Calculated properties

Ba<sub>4</sub>Y<sub>2</sub>Au<sub>2</sub>ThO<sub>8</sub> (space group C2/m) by r2SCAN -> mass density 7.13 g cm⁻³, atomization energy per atom 6.01 eV/atom
Bi4As3Se (space group Pm) by r2SCAN+rVV10 -> mass density 8.54 g cm⁻³, signed distance to the hull of all other phases (positive above) 57 meV atom⁻¹, atomization energy per atom 2.81 eV/atom, N(E<sub>F</sub>) 0.36 per eV per atom
YZrNi<sub>2</sub> (space group Pmn2<sub>1</sub>) by r2SCAN -> mass density 6.79 g cm⁻³, signed distance to the hull of all other phases (positive above) 12 meV atom⁻¹, atomization energy per atom 5.18 eV/atom, N(E<sub>F</sub>) 0.86 per eV per atom
orpiment (As2S3) (space group P21/c) by optB86b-vdW -> mass density 3.57 g cm⁻³, signed distance to the hull of all other phases (positive above) -28 meV atom⁻¹; vs expt.: density 3.49 g/cm³ (auripigment (orpiment))
ZrRu<sub>4</sub>Ga<sub>3</sub> (space group R-3m) by r2SCAN -> mass density 10.14 g cm⁻³, signed distance to the hull of all other phases (positive above) 10 meV atom⁻¹, atomization energy per atom 5.41 eV/atom, N(E<sub>F</sub>) 0.70 per eV per atom
AgAu<sub>2</sub>Sc<sub>3</sub>O<sub>6</sub> (space group C2/m) by r2SCAN -> mass density 7.35 g cm⁻³, signed distance to the hull of all other phases (positive above) 5 meV atom⁻¹, atomization energy per atom 5.68 eV/atom
barium tetrafluorobromate (space group I-4) by r2SCAN -> mass density 3.98 g cm⁻³, signed distance to the hull of all other phases (positive above) -56 meV atom⁻¹, atomization energy per atom 2.93 eV/atom
lithium zirconate (space group C2/m) by r2SCAN -> mass density 4.12 g cm⁻³, signed distance to the hull of all other phases (positive above) 34 meV atom⁻¹, atomization energy per atom 5.82 eV/atom; vs expt.: Li2ZrO3 (C2/c): density 4150 kg/m³, or 4.15 g/cm³ (298 K, theoretical density)
Th<sub>2</sub>N<sub>2</sub>Te (space group P-3m1) by r2SCAN -> mass density 9.34 g cm⁻³, atomization energy per atom 6.73 eV/atom; vs expt.: Th2N2Te (U2N2Sb type, I4/mmm): density 9.44 g/cm³ (X-ray density, X-ray diffraction)
ordered In<sub>0.5</sub>Al<sub>1.5</sub>O<sub>3</sub> (space group R3) by r2SCAN -> mass density 5.14 g cm⁻³, signed distance to the hull of all other phases (positive above) 62 meV atom⁻¹, atomization energy per atom 5.90 eV/atom
Cu<sub>6</sub>Mg<sub>4</sub>TaAsO<sub>12</sub> (space group C2/m) by r2SCAN -> mass density 5.64 g cm⁻³, signed distance to the hull of all other phases (positive above) 17 meV atom⁻¹, atomization energy per atom 4.99 eV/atom
Sc<sub>4</sub>V<sub>3</sub>SiO<sub>16</sub> (space group C222) by r2SCAN+U -> mass density 3.69 g cm⁻³, signed distance to the hull of all other phases (positive above) 65 meV atom⁻¹, N(E<sub>F</sub>) 0.17 per eV per atom
O1-nickel dioxide by r2SCAN+U+rVV10 -> mass density 5.21 g cm⁻³
Th3Mg4Sn2As8 (space group R-3m) by r2SCAN+rVV10 -> mass density 6.55 g cm⁻³, atomization energy per atom 4.29 eV/atom, N(E<sub>F</sub>) 0.096 per eV per atom
Si<sub>3</sub>O<sub>3</sub>N<sub>2</sub> (space group Cmc2<sub>1</sub>) by r2SCAN -> mass density 2.77 g cm⁻³, signed distance to the hull of all other phases (positive above) 6 meV atom⁻¹, atomization energy per atom 6.28 eV/atom
Sr<sub>3</sub>CuO<sub>2</sub>(O<sub>2</sub>)<sub>2</sub> (space group P2<sub>1</sub>/c) by r2SCAN+U+rVV10 -> mass density 4.87 g cm⁻³, signed distance to the hull of all other phases (positive above) 20 meV atom⁻¹
Te<sub>3</sub>S<sub>2</sub>O<sub>15</sub> (space group P-1) by r2SCAN+D4 -> mass density 4.61 g cm⁻³, signed distance to the hull of all other phases (positive above) 43 meV atom⁻¹
Mg<sub>3</sub>NiSi<sub>4</sub>P<sub>8</sub> (space group C2) by r2SCAN -> mass density 2.55 g cm⁻³, signed distance to the hull of all other phases (positive above) 72 meV atom⁻¹, atomization energy per atom 3.89 eV/atom
bismuth dioxide (space group P2<sub>1</sub>) by r2SCAN -> mass density 9.04 g cm⁻³, signed distance to the hull of all other phases (positive above) 58 meV atom⁻¹, atomization energy per atom 3.70 eV/atom
ScTi4N4 (space group I4/m) by r2SCAN -> mass density 4.94 g cm⁻³, signed distance to the hull of all other phases (positive above) 37 meV atom⁻¹, atomization energy per atom 6.47 eV/atom, N(E<sub>F</sub>) 0.32 per eV per atom
Th<sub>8</sub>Au<sub>9</sub>In<sub>7</sub> (space group F-43m) by r2SCAN -> mass density 11.31 g cm⁻³, signed distance to the hull of all other phases (positive above) 36 meV atom⁻¹, atomization energy per atom 4.66 eV/atom, N(E<sub>F</sub>) 0.69 per eV per atom
V<sub>5</sub>S<sub>9</sub> (space group P-3m1) by r2SCAN -> mass density 3.59 g cm⁻³, signed distance to the hull of all other phases (positive above) 31 meV atom⁻¹, atomization energy per atom 4.66 eV/atom, N(E<sub>F</sub>) 0.29 per eV per atom
Ni<sub>2</sub>Cu (space group Pmmn) by r2SCAN -> mass density 9.27 g cm⁻³, signed distance to the hull of all other phases (positive above) 32 meV atom⁻¹, atomization energy per atom 4.37 eV/atom, N(E<sub>F</sub>) 0.75 per eV per atom
Ni<sub>8</sub>Cu<sub>3</sub>Ga<sub>4</sub>Sn<sub>2</sub>Ge<sub>2</sub> (space group Pm) by r2SCAN -> mass density 8.40 g cm⁻³, signed distance to the hull of all other phases (positive above) 30 meV atom⁻¹, atomization energy per atom 4.17 eV/atom